Relaxed structures from a DFT study of C on Si's site near the interface of SiO2 on the polar faces of 4H-SiC

They can include metastable forms and reference structures, such as a clean host or a free molecule. Learned potentials proposed many of the starting structures, and made any amorphous part.

A periodic cell (C183H16O126Si239, charge -1, net moment 1 μB), relaxed in HSE06:
564
Lattice="10.6704 11.089 0 -11.524 11.089 0 -0.8096 0.6209 25.9901" pbc="T T T"
C 4.057 4.645 0.511
C 3.605 15.756 0.453
C 3.16 7.633 0.639
C 4.514 12.75 0.611
C 0.508 16.422 0.63
C 0.965 5.311 0.736
C -4.938 6.876 0.706
C 6.149 6.88 0.707
C -7.906 7.667 0.664
C -2.822 9.045 0.714
C 8.271 9.051 0.712
C -3.563 12.156 0.733
C -6.59 12.733 0.661
C 1.455 13.487 0.742
C 1.883 2.396 0.779
C -1.09 3.069 0.812
C -1.913 6.083 0.821
C 0.182 8.305 0.815
C -5.789 9.834 0.797
C 5.301 9.831 0.788
C -8.782 10.581 0.77
C 2.318 10.578 0.755
C -0.676 11.222 0.77
C 10.421 11.223 0.784
C 7.532 12.151 0.75
C -1.519 14.159 0.782
C -4.498 14.995 0.785
C 6.598 14.999 0.776
C -2.349 17.186 0.769
C -0.237 19.406 0.799
Si 2.302 16.99 1.1
Si 2.748 5.86 1.18
Si -7.898 13.994 1.242
Si 3.196 14.02 1.194
Si -6.226 8.102 1.337
Si 4.87 8.1 1.338
Si 1.893 8.836 1.348
Si -4.066 10.343 1.272
Si 7.031 10.342 1.28
Si 4.035 11.071 1.346
Si 6.163 13.285 1.349
Si 0.173 14.704 1.341
Si -5.791 16.233 1.299
Si 5.286 16.238 1.263
Si -3.672 18.428 1.347
Si 1.483 19.919 1.343
Si 0.603 3.591 1.402
Si -2.371 4.337 1.401
Si -0.228 6.599 1.446
Si -3.251 7.334 1.353
Si -1.118 9.518 1.38
Si -7.067 11.051 1.369
Si -10.063 11.761 1.392
Si 1.03 11.772 1.375
Si -4.93 13.279 1.358
Si -2.787 15.435 1.371
Si -0.656 17.698 1.396
Si -1.535 20.603 1.377
Si -1.894 12.477 1.492
Si 9.203 12.467 1.515
C 2.748 5.851 3.134
C 3.192 14.001 3.14
C 2.31 16.942 3.098
C -3.222 7.33 3.24
C -6.213 8.085 3.229
C 4.874 8.083 3.223
C 1.905 8.818 3.237
C -4.062 10.325 3.197
C 7.031 10.323 3.2
C 4.035 11.052 3.233
C -4.932 13.252 3.245
C 6.163 13.253 3.238
C -7.905 13.997 3.173
C 0.191 14.716 3.235
C -5.8 16.212 3.201
C 5.29 16.211 3.181
C -3.652 18.42 3.233
C 1.475 19.91 3.242
C 0.616 3.619 3.279
C -2.368 4.368 3.273
C -0.222 6.582 3.3
C -1.098 9.534 3.264
C -7.064 11.046 3.252
C -10.058 11.768 3.275
C 1.042 11.771 3.256
C -1.923 12.491 3.33
C 9.172 12.487 3.348
C -2.79 15.463 3.252
C -0.653 17.672 3.265
C -1.526 20.621 3.263
Si 2.34 4.133 3.829
Si -3.672 5.606 3.849
Si 4.446 6.352 3.827
Si -4.507 8.582 3.839
Si 6.59 8.582 3.837
Si 2.758 12.285 3.843
Si -6.216 14.486 3.847
Si 4.875 14.49 3.831
Si 1.912 15.232 3.795
Si 4.009 17.441 3.804
Si 1.067 18.17 3.832
Si 0.209 1.903 3.932
Si -0.657 4.854 3.899
Si 1.497 7.083 3.855
Si -1.519 7.815 3.89
Si -7.492 9.313 3.866
Si 3.606 9.323 3.863
Si 0.617 10.04 3.878
Si -2.373 10.764 3.897
Si 8.725 10.758 3.904
Si -5.355 11.526 3.863
Si 5.741 11.531 3.86
Si -8.341 12.274 3.863
Si -0.216 13.004 3.904
Si -3.226 13.737 3.883
Si 7.866 13.732 3.894
Si -1.078 15.948 3.872
Si -4.087 16.695 3.85
Si -1.941 18.901 3.879
Si 0.192 21.122 3.885
C 2.343 4.131 5.742
C -3.659 5.601 5.746
C 4.453 6.35 5.733
C -4.505 8.572 5.741
C 6.589 8.571 5.739
C -6.213 14.476 5.749
C 4.884 14.475 5.739
C 1.916 15.219 5.719
C -4.083 16.691 5.745
C 4.023 17.436 5.72
C 1.064 18.166 5.738
C 0.199 1.902 5.807
C -0.657 4.855 5.779
C 1.495 7.08 5.752
C -1.512 7.813 5.774
C -7.491 9.309 5.764
C 3.608 9.312 5.761
C 0.622 10.036 5.775
C -2.372 10.761 5.78
C 8.722 10.758 5.787
C -5.354 11.511 5.758
C 5.742 11.511 5.756
C -8.341 12.267 5.768
C 2.759 12.268 5.753
C -0.225 12.994 5.784
C -3.227 13.728 5.767
C 7.867 13.726 5.777
C -1.081 15.944 5.759
C -1.94 18.901 5.767
C 0.192 21.124 5.782
Si 0.639 3.633 6.387
Si -2.373 4.366 6.375
Si 2.763 5.849 6.387
Si -0.216 6.584 6.374
Si -3.234 7.332 6.362
Si -6.214 8.069 6.365
Si 4.885 8.073 6.373
Si 1.909 8.805 6.39
Si -1.086 9.537 6.398
Si -4.081 10.282 6.396
Si 7.014 10.282 6.4
Si -7.061 11.029 6.392
Si 4.037 11.033 6.39
Si -10.044 11.76 6.409
Si 1.057 11.765 6.396
Si -1.943 12.491 6.378
Si 9.15 12.487 6.392
Si -4.938 13.23 6.375
Si 6.156 13.232 6.378
Si -7.911 13.985 6.391
Si 3.185 13.988 6.377
Si 0.215 14.724 6.368
Si -2.794 15.456 6.366
Si -5.794 16.205 6.362
Si 5.298 16.205 6.354
Si 2.334 16.936 6.37
Si -0.642 17.671 6.363
Si -3.658 18.421 6.361
Si 1.479 19.889 6.385
Si -1.514 20.623 6.402
C -3.233 7.331 8.241
C -2.79 15.447 8.248
C -5.796 16.202 8.247
C 5.301 16.201 8.242
C -0.638 17.671 8.244
C -3.66 18.423 8.241
C 0.646 3.628 8.267
C -2.365 4.357 8.257
C 2.762 5.843 8.287
C -0.209 6.583 8.252
C -6.21 8.063 8.265
C 4.89 8.066 8.272
C -9.19 8.796 8.28
C 1.912 8.798 8.284
C -1.082 9.535 8.285
C -4.081 10.279 8.29
C 7.016 10.281 8.296
C -7.062 11.02 8.291
C 4.038 11.021 8.291
C -10.045 11.759 8.301
C 1.056 11.76 8.29
C -1.944 12.48 8.253
C 9.149 12.478 8.268
C -4.941 13.214 8.26
C 6.156 13.215 8.265
C -7.909 13.974 8.292
C 3.189 13.975 8.281
C 0.22 14.717 8.251
C 2.333 16.93 8.274
C -1.513 20.623 8.29
Si -1.932 6.113 8.829
Si -1.48 14.194 8.844
Si -4.529 14.945 8.834
Si 6.565 14.946 8.84
Si -2.359 17.204 8.825
Si -1.055 3.102 8.858
Si 1.056 5.346 8.917
Si -4.933 6.83 8.889
Si -7.908 7.564 8.913
Si 3.194 7.567 8.924
Si 0.204 8.301 8.906
Si -2.797 9.045 8.903
Si -5.788 9.782 8.922
Si 5.313 9.784 8.932
Si -8.765 10.52 8.919
Si 2.336 10.523 8.919
Si -11.761 11.264 8.918
Si -0.66 11.266 8.906
Si -3.646 12.006 8.914
Si 7.448 12.005 8.928
Si -6.639 12.738 8.943
Si 4.458 12.741 8.942
Si -9.612 13.488 8.932
Si 1.486 13.49 8.92
Si -7.487 15.695 8.922
Si 3.608 15.697 8.913
Si 0.628 16.434 8.904
Si -5.356 17.92 8.894
Si -0.228 19.388 8.904
Si -3.226 20.134 8.913
C -1.041 3.082 10.721
C -1.929 6.113 10.679
C -1.467 14.173 10.705
C -4.538 14.927 10.685
C 6.559 14.93 10.693
C -2.36 17.203 10.675
C 1.057 5.336 10.827
C -4.93 6.825 10.789
C -7.903 7.561 10.82
C 3.204 7.563 10.832
C 0.204 8.29 10.799
C -2.795 9.038 10.799
C -5.787 9.777 10.829
C 5.318 9.778 10.843
C -8.77 10.516 10.808
C 2.335 10.518 10.811
C -11.765 11.265 10.813
C -0.662 11.267 10.8
C -3.641 12.003 10.825
C 7.453 12.003 10.846
C -9.614 13.491 10.839
C 1.486 13.491 10.827
C -7.482 15.689 10.83
C 3.615 15.692 10.82
C 0.627 16.423 10.815
C -5.351 17.912 10.794
C -0.232 19.377 10.798
C -3.227 20.127 10.813
C -6.643 12.73 10.874
C 4.458 12.733 10.874
Si -2.361 4.346 11.099
Si -2.788 15.434 11.09
Si -5.325 5.087 11.391
Si -0.251 6.555 11.404
Si -3.212 7.292 11.388
Si -9.199 8.791 11.424
Si 1.908 8.793 11.432
Si -1.077 9.536 11.399
Si -4.073 10.271 11.438
Si -10.051 11.756 11.419
Si 1.051 11.758 11.41
Si -5.747 16.172 11.39
Si 2.339 16.924 11.447
Si -0.682 17.64 11.397
Si -3.636 18.38 11.403
Si -1.51 20.622 11.412
Si -1.509 1.413 11.476
Si 0.607 3.613 11.466
Si 2.771 5.837 11.459
Si -6.199 8.055 11.469
Si 4.914 8.054 11.482
Si 7.027 10.27 11.472
Si -7.079 10.988 11.487
Si 4.03 10.992 11.492
Si -1.932 12.506 11.455
Si -4.915 13.242 11.451
Si 6.18 13.247 11.466
Si -7.921 13.98 11.508
Si 3.178 13.984 11.499
Si 0.179 14.701 11.452
C -2.354 4.323 12.823
C -2.782 15.409 12.813
C -5.278 5.072 13.274
C -0.277 6.521 13.306
C -3.193 7.257 13.281
C 1.897 8.785 13.313
C -1.072 9.545 13.271
C -4.074 10.263 13.326
C -10.048 11.753 13.277
C 1.057 11.753 13.269
C -5.699 16.151 13.269
C 2.359 16.934 13.348
C -0.708 17.601 13.295
C -3.612 18.34 13.304
C 1.451 19.87 13.3
C -1.506 20.628 13.285
C 0.567 3.614 13.421
C 2.793 5.849 13.362
C -6.185 8.046 13.416
C 4.942 8.041 13.43
C 7.031 10.262 13.375
C -7.087 10.963 13.411
C 4.031 10.97 13.417
C -1.936 12.523 13.436
C -4.9 13.244 13.383
C 6.196 13.256 13.404
C 0.139 14.696 13.405
C -1.514 1.431 13.465
C -7.942 13.995 13.476
C 3.159 14 13.46
Si -3.457 5.425 13.794
Si -1.498 7.801 13.848
Si -1.326 15.862 13.841
Si -3.879 16.505 13.796
Si -2.738 2.87 13.89
Si -0.9 4.782 13.851
Si -6.547 6.287 13.921
Si 4.567 6.281 13.926
Si 1.432 7.06 13.908
Si -10.479 10.03 13.895
Si 0.63 10.033 13.892
Si -2.366 10.755 13.935
Si -3.164 13.951 13.873
Si 0.996 18.141 13.889
Si -1.916 18.881 13.868
Si 0.227 1.859 14.009
Si 2.249 4.19 14.048
Si -4.435 8.51 13.957
Si 6.692 8.504 14.017
Si 8.74 10.743 13.992
Si -5.36 11.493 13.96
Si 5.748 11.506 13.998
Si -8.368 12.219 13.984
Si 2.742 12.226 13.965
Si -0.196 12.945 14
Si -6.17 14.483 13.957
Si 4.92 14.498 13.972
Si 1.82 15.272 14.031
Si -7.554 9.198 14.065
Si 3.58 9.203 14.058
C -2.376 4.403 15.14
C -2.798 15.473 15.13
H 0.838 18.204 15.335
H 1.286 7.13 15.359
O -1.561 7.921 15.478
O -10.436 10.193 15.539
O 0.691 10.197 15.537
O -1.936 18.987 15.501
O 4.81 6.128 15.553
O -6.331 6.159 15.551
O -4.114 8.534 15.586
O 7.054 8.512 15.65
O 8.773 10.446 15.627
O -2.367 10.479 15.564
O -5.493 11.465 15.573
O 5.63 11.507 15.617
O -8.588 12.088 15.616
O 2.537 12.112 15.595
O -5.994 14.682 15.586
O 5.064 14.722 15.604
O 1.56 15.56 15.642
O 0.429 1.642 15.669
O 1.988 4.506 15.659
O -7.816 8.921 15.69
O 3.402 8.935 15.686
O 0.011 12.721 15.661
Si -2.622 8.969 16.13
H -2.394 4.449 16.224
Si -10.013 11.603 16.249
Si 1.122 11.615 16.229
H -2.813 15.511 16.214
Si -2.968 20.021 16.224
Si -6.332 15.961 16.512
Si 4.729 16.009 16.528
H -0.71 1.805 17.059
Si 2.425 5.145 17.092
O 2.539 6.756 17.107
Si -5.344 11.753 17.138
H -1.121 12.732 17.1
Si 1.931 16.199 17.091
O 1.936 17.816 17.105
Si -8.11 8.228 17.155
Si 3.196 8.243 17.156
Si 5.799 11.809 17.184
O -4.076 12.723 17.308
O 6.998 12.875 17.338
O -7.642 15.61 17.386
O 3.421 15.668 17.411
O -4.859 5.302 17.659
O -2.381 8.888 17.697
O -6.657 12.504 17.726
O -5.261 16.317 17.655
O -6.656 8.138 17.848
O 4.66 8.177 17.847
O 1.261 11.463 17.829
O 4.446 12.48 17.801
O -2.646 19.896 17.8
O -1.09 1.588 17.918
O -5.104 10.324 17.862
O 6.158 10.391 17.898
O -9.937 11.439 17.854
O -1.509 12.467 17.943
O -9.126 9.057 18.125
O 2.186 9.09 18.099
O 1.522 4.624 18.325
O 1.022 15.602 18.282
Si -2.921 13.084 18.369
Si 8.169 13.258 18.383
O -2.829 14.7 18.445
O -2.676 17.36 18.447
O -2.421 3.792 18.516
Si -5.586 9.008 18.673
Si 5.706 9.059 18.716
O -2.142 6.466 18.822
Si -2.74 7.97 18.972
Si -9.716 10.292 19.017
Si 1.529 10.297 18.956
Si -2.994 18.855 19.02
O -4.357 8.032 19.065
Si -7.003 13.255 19.122
Si 4.123 13.298 19.175
O -8.556 13.675 19.227
Si -5.651 16.057 19.245
O -4.584 19.212 19.212
Si -5.246 5.028 19.251
O 2.586 13.758 19.353
O -6.065 14.513 19.404
O 5.09 14.548 19.369
Si -2.85 16.027 19.356
Si -2.437 5.039 19.55
Si 1.892 3.71 19.625
O 0.113 9.978 19.661
Si 1.424 14.834 19.67
H -6.675 16.974 19.737
H 4.349 16.975 19.737
O -3.356 12.419 19.774
O 7.774 12.55 19.781
O -0.487 21.138 19.77
O -6.293 9.51 20.017
O 4.928 9.577 20.02
O 0.532 3.009 20.133
O -4.283 16.212 20.09
O -3.922 5.227 20.158
O -8.649 10.619 20.208
O 2.551 10.648 20.184
O 0.123 14.047 20.234
O -2.082 8.646 20.266
O -6.623 12.201 20.269
O 4.539 12.271 20.34
O -2.183 18.824 20.434
O -1.731 15.889 20.5
O -1.4 4.708 20.737
Si -7.091 10.724 20.699
Si 4.097 10.768 20.703
Si -0.981 9.684 20.82
O 1.842 15.92 20.812
O 2.453 4.623 20.869
C -1.005 21.33 21.045
O -2.298 21.812 21.046
Si 8.339 12.098 21.218
Si -0.488 3.49 21.3
O -1.782 10.988 21.345
Si -2.846 12.216 21.289
Si -0.965 14.683 21.267
O 0.233 17.855 21.524
O -1.384 2.226 21.731
O -2.03 13.56 21.701
Si -1.153 18.692 21.734
O 1.04 6.633 21.761
O -0.813 20.304 21.899
O -0.221 8.969 22.058
Si 1.027 16.544 22.103
Si 1.663 5.191 22.174
O -6.584 10.668 22.232
O 7.02 11.896 22.174
O -4.172 11.987 22.207
O 4.553 10.686 22.256
O 0.445 4.135 22.478
O -0.128 15.412 22.461
Si 0.2 7.591 22.76
O -1.899 17.938 22.994
Si -5.48 11.514 23.074
Si 5.673 11.561 23.059
O -1.129 6.768 23.216
O 2.062 16.682 23.342
O 2.542 5.458 23.504
O 4.856 12.769 23.75
O -6.307 12.657 23.83
O 1.149 7.869 24.045
O -2.283 4.471 24.133
O -2.763 15.602 24.106
O 3.567 14.836 24.172
O 0.756 18.867 24.155
O -6.083 6.039 24.28
O 3.913 8.194 24.283
O -7.127 8.299 24.324
O -4.403 8.252 24.305
O 6.632 8.317 24.281
O -8.71 10.139 24.348
O 2.324 10.093 24.328
O -4.928 10.663 24.315
O 6.161 10.735 24.349
O -0.006 11.313 24.34
O 2.256 12.635 24.335
O -1.794 13.158 24.324
O -7.359 14.798 24.259
O -6.452 17.109 24.318
O -1.345 2.063 24.353
O -2.385 10.401 24.359
O 8.698 10.421 24.352
O -11.101 11.298 24.351
O -8.902 12.7 24.392
Si -2.01 17.069 24.365
Si -1.514 5.877 24.5
Si 3.156 16.34 24.502
Si -7.832 16.265 24.617
Si -8.714 8.542 24.736
Si 3.675 13.341 24.693
Si 5.305 7.543 24.83
Si -5.799 7.552 24.822
Si 2.418 8.552 24.778
Si -7.441 13.294 24.763
Si -3.779 9.681 24.85
Si 7.306 9.719 24.851
Si -9.594 11.324 24.906
Si 1.498 11.334 24.901
Si -1.477 11.669 24.897
Si 9.635 11.656 24.91
Si -2.752 14.263 25.045
Si -2.309 3.139 25.084
O -0.635 16.779 25.22
O -0.106 5.663 25.317
O -4.095 13.266 25.349
O -3.015 17.93 25.325
O -2.534 6.778 25.38
O 7.014 13.252 25.368
H 0.563 14.104 25.637
H 0.992 3.02 25.675
H -4.851 4.517 25.671
H -0.65 8.879 25.71
H -6.652 10.445 25.695
H 4.468 10.455 25.685
H -5.287 15.598 25.681
H -1.014 19.965 25.692
